When As on Ga's site with added H near the interface of Al2O3 on cation-terminated In0.5Ga0.5As(001) (0.6 Å inside In0.5Ga0.5As from interface 1, the cation-terminated top In0.5Ga0.5As (001) surface capped by Al2O3) is calculated with HSE06 hybrid DFT (remark: one site in one model; a metastable level; the passivant doesn't stay bonded at the defect; this method missed its lab check), the transition level above valence band of In0.5Ga0.5As (+3/+2) is 0.32 eV.